## elementary step CH3CHCH* → CH2CHCH* + H* at the Co/Si-terminated (110) surface of CoSi2
rev-vdW-DF2 results
C-H separation at the saddle point for the dissociating bond: 1.60 Å
ν_imag of the transition state (magnitude, slab frozen): 808 cm-1
Bader charge on the adsorbate in the transition state (net): -1.35 e
ZPVE correction to the forward barrier height: -0.15 eV

## the reaction CH2C(CH)CH2* → CH2C(C)CH2* + H* on Mo(111)
rev-vdW-DF2 results
C-H separation at the saddle point for the dissociating bond: 1.35 Å
ν_imag of the transition state (magnitude, slab frozen): 206 cm-1
Bader charge on the adsorbate in the transition state (net): -1.55 e
ZPVE correction to the forward barrier height: -0.16 eV

## dissociation of adsorbed CH3NC into adsorbed CH2NC and H on Rh(111)
rev-vdW-DF2 results
C-H separation at the saddle point for the dissociating bond: 1.55 Å
ν_imag of the transition state (magnitude, slab frozen): 906 cm-1
Bader charge on the adsorbate in the transition state (net): -0.39 e
ZPVE correction to the forward barrier height: -0.14 eV

## dissociation of adsorbed CH2C(CH2)CH2O into adsorbed CH2C(CH)CH2O and H on Ru(10-15)
rev-vdW-DF2 results
C-H separation at the saddle point for the dissociating bond: 1.60 Å
ν_imag of the transition state (magnitude, slab frozen): 842 cm-1
Bader charge on the adsorbate in the transition state (net): -1.07 e
ZPVE correction to the forward barrier height: -0.22 eV

## the reaction C2H4* → CH2CH* + H* on Si-terminated NbSi2(10-12)
rev-vdW-DF2 results
C-H separation at the saddle point for the dissociating bond: 1.81 Å
ν_imag of the transition state (magnitude, slab frozen): 847 cm-1
Bader charge on the adsorbate in the transition state (net): -1.58 e
ZPVE correction to the forward barrier height: -0.16 eV

## dissociation of adsorbed CH3CH(CH3)O into CH3C(CH3)O* and H* on Si-terminated C54 TiSi2(111)
rev-vdW-DF2 results
C-H separation at the saddle point for the dissociating bond: 2.01 Å
ν_imag of the transition state (magnitude, slab frozen): 235 cm-1
Bader charge on the adsorbate in the transition state (net): -0.82 e
ZPVE correction to the forward barrier height: -0.21 eV

## *Ni(CH2CHCH2) → *Ni(CH2CHCH) + *H on NiSi2(111) (Si-terminated)
rev-vdW-DF2 results
remark: the barrier may be too low, as DFT didn't follow the whole path
C-H separation at the saddle point for the dissociating bond: 1.57 Å
ν_imag of the transition state (magnitude, slab frozen): 883 cm-1
Bader charge on the adsorbate in the transition state (net): -0.61 e
ZPVE correction to the forward barrier height: -0.15 eV

## surface step CH3CH* + O* → CH2CH* + OH* on the (110) face of tungsten
rev-vdW-DF2 results
C-H separation at the saddle point for the dissociating bond: 1.52 Å
H-O separation at the saddle point for the nascent bond: 1.22 Å
ν_imag of the transition state (magnitude, slab frozen): 1336 cm-1
Bader charge on the adsorbate in the transition state (net): -1.70 e
ZPVE correction to the forward barrier height: -0.11 eV

## the reaction CH3CH2CH2* → CH3CH2CH* + H* on Al-terminated Al3Ta(110)
rev-vdW-DF2 results
C-H separation at the saddle point for the dissociating bond: 1.68 Å
ν_imag of the transition state (magnitude, slab frozen): 813 cm-1
Bader charge on the adsorbate in the transition state (net): -1.59 e
ZPVE correction to the forward barrier height: -0.18 eV

## elementary step C2H6* → C2H5* + H* at the Al/Rh-terminated (110) surface of RhAl
rev-vdW-DF2 results
C-H separation at the saddle point for the dissociating bond: 1.64 Å
ν_imag of the transition state (magnitude, slab frozen): 933 cm-1
Bader charge on the adsorbate in the transition state (net): -0.12 e
ZPVE correction to the forward barrier height: -0.14 eV

## the reaction CCHCH2CHC* → CCHCHCHC* + H* on Ir(111)
rev-vdW-DF2 results
C-H separation at the saddle point for the dissociating bond: 1.50 Å
ν_imag of the transition state (magnitude, slab frozen): 1330 cm-1
Bader charge on the adsorbate in the transition state (net): -0.63 e
ZPVE correction to the forward barrier height: -0.19 eV

## CH2(ads) → CH(ads) + H(ads) on hexagonal MoSi2(10-11) (Si termination)
rev-vdW-DF2 results
C-H separation at the saddle point for the dissociating bond: 1.60 Å
ν_imag of the transition state (magnitude, slab frozen): 1044 cm-1
Bader charge on the adsorbate in the transition state (net): -1.53 e
ZPVE correction to the forward barrier height: -0.15 eV